First-principles data

| crystal | symmetry | case | method | remark | result |
|---|---|---|---|---|---|
| (0001) surface of β-Si3N4 with NH2 and NH coverages of 6.0 and 6.0 nm⁻² | - | N atom (in C7H13HfN2; bonded to 2 C and Hf; accepting an H bond from N) of the adsorbed product of the step N-Hf(C5H5)(NMe2)2* + NH3 → N-Hf(C5H5)(NH2)(NMe2)* + HNMe2 (earlier: HfCp(NMe2)3 binds at N-H and loses NMe2 as HNMe2), at a coverage of 0.67/nm² | r²SCAN on r²SCAN+rVV10 geometries | the product may have lower forms | ground-state q_Bader(N) -1.30 e; N Bader charge (core-hole state, incl. hole charge) -1.20 e; adsorbate's uptake of Bader electrons in response to core ionisation (overstates the charge transfer) 0.15 |
| gas-phase reaction e + SnF3(NH2) → SnF2(NH2) + F⁺ + 2e | - | - | CCSD(T)//ωB97X-D3(BJ) | not checked against measurements | thermochemical threshold at 0 K 22.10 eV |
| alpha-quartz silicon dioxide | - | Hf_Si–Va_O pair, charge +1, spin 1/2, about C1 symmetry, nucleus: O with 2 Si at 1.59 to 1.64 Å, 1.59 Å from the atom with the most spin | PBEsol on HSE06 geometries | this charge is never the stable one | ¹⁷O isotropic hyperfine coupling constant -50.2 MHz; ¹⁷O dipolar hyperfine coupling T (A∥ = a_iso + 2T) -9.83 MHz; oxygen-17 quadrupole coupling constant (QCC) -4.80 MHz; spin density integrated over the atom's Voronoi cell 0.068 electrons |
| w-AlN:Gd with Gd at 16.7% of cation sites | - | (0001) film, equibiaxial strain +1%, one SQS realization, cell contents Al40Gd8N48 | r²SCAN+rVV10 | - | average volume per cation 23.31 Å^3; c-to-a ratio 1.554; average internal parameter u 0.3888; (σxx + σyy)/2 with z along the plane normal, tensile positive 3.5 GPa |
| wurtzite Al0.75Sc0.25N doped with Zn on 18.8% of cation sites and charge-compensated by vacancies on 6.25% of the N sites | - | zero stress, one Al27Sc12Zn9N45 special quasirandom structure (SQS) | r²SCAN+rVV10 | - | crystallographic density 3.673 g/cm^3; effective polar optical phonon frequency in the plane normal to c 588 cm-1; effective polar phonon frequency parallel to c 454 cm-1 |
| gaseous GaCl2(OPh) | - | name: dichloro(phenoxo)gallium | binary-encounter-Bethe (BEB) theory on Hartree-Fock orbitals with an ωB97M-V threshold | not checked against measurements | total electron-impact ionization cross section at 70 eV 21.4 Å²; total electron-impact ionization cross section at 100 eV 21.1 Å²; total electron-impact ionization cross section at 200 eV 17.0 Å²; total electron-impact ionization cross section at 500 eV 10.2 Å²; total electron-impact ionization cross section at 1000 eV 6.30 Å² |
| an O vacancy with added N near the interface of amorphous Al2O3 on amorphous In3GaZn2O8 | - | 0.4 Å into the amorphous In3GaZn2O8 from interface 1 | HSE06 | one site in one model; this method missed its lab check | a_iso (14N, atom with the most spin, q = 0) 27.6 MHz |
| gaseous SiMe2(OSiMe3)2⁺ | - | doublet, cation of: octamethyltrisiloxane | ωB97X-D3(BJ) | - | ZPVE 8.327 eV |
| Cu adatom on Al-terminated D513 Cu2Al3(0001) | - | terminating atoms displaced, lowest energy found at the periodicity of the truncated bulk | PBEsol | the same calculation in r2SCAN missed its lab check on pure metals' adatoms; this form of the face wouldn't be stable in equilibrium | Em 1.22 eV |
| ordered Hf0.5Zr0.5O2 | Pc | Al_Zr–N_O pair, ordered alloy, ground-state structure in each charge state | r2SCAN | the supercell may bias an open shell's anisotropy; not checked against measurements | lowest of the three principal elastic dipole components, charge -1, Fermi level pinned to the VBM (positive = lattice dilation) -5.8 eV; median eigenvalue of Pij for q = -1 and EF = Ev (positive = lattice expansion) -3.7 eV; maximum principal elastic dipole, charge -1, EF − E_VBM = 0 (positive for expansion) 4.1 eV |
| the reactant complex of the gas-phase protolysis Al(CH3)2Cl + H2O2 → Al(CH3)2(OOH) + HCl | - | singlet | PW6B95-D3(BJ)//ωB97X-D3(BJ) | not checked against measurements | 298 K enthalpy referenced to the isolated reactants -80.7 kJ mol⁻¹ |
| (Be, Hf)-codoped w-AlN with Be on 16.7% and Hf on 16.7% of cation sites | - | zero stress, one Al32Be8Hf8N48 special quasirandom structure (SQS) | HSE06 | this method missed its lab check | calculated energy gap (counting any defect levels) 3.74 eV |
| gaseous Cu(hfac)(NCMe) | - | NCMe: acetonitrile, hfac: hexafluoroacetylacetonato | PBE0-D3(BJ) | - | smallest Cu-O interatomic distance, central atom to ligand 1.970 Å; largest Cu-O separation between central Cu and a ligand O 1.977 Å; Cu-N internuclear separation (center-ligand) 1.819 Å; partial charge on the central Cu from IAO population analysis 0.76 e; Q_Bader of the central Cu 0.79 e |
| step in which adsorbed RhCl(PF3)2 and adsorbed AlH2 react to give adsorbed Rh(PF3)2 and adsorbed AlH2Cl on Al/Rh-terminated RhAl(110) | - | - | r²SCAN+rVV10//rev-vdW-DF2 | the same calculation in rev-vdW-DF2 missed its lab check; the barrier may be far too high, as the path may not begin at the reactant's lowest pose; no saddle was found on the path | ΔE_max of the proposed path vs. separately adsorbed reactants 0.77 eV |
| m-hafnium dioxide | - | Va_Hf–Va_O pair, charge -3, spin 1/2, on the O site with 3 Hf at a mean 2.08 Å, about C1 symmetry, nucleus: Hf with 6 O at 2.03 to 2.23 Å, with the most spin | DD-PBE0 on HSE06 geometries | - | spin density integrated over the atom's Voronoi cell 0.379 electrons |
| amorphous GaZnO_x (Ga/Zn = 5/1) | - | O atom (neighbours Ga at 1.89 Å (which has 5 O), Ga at 1.91 Å (3 O), Ga at 2.02 Å (5 O), Zn at 2.39 Å (5 O); 2.32 Å from the defect) at an O vacancy (charge +1; the missing O was bonded to 3 Ga; nearest metals Ga at 1.6 Å, Ga at 2.7 Å, Ga at 2.8 Å, Ga at 3.1 Å and Ga at 3.4 Å) | HSE06 on r²SCAN geometries | a learned potential made the glass; this form is never the stable one in HSE06 | integrated s spin density within the atom's PAW sphere 0.008 electrons; p-electron spin moment of the atom within its PAW sphere 0.048 electrons |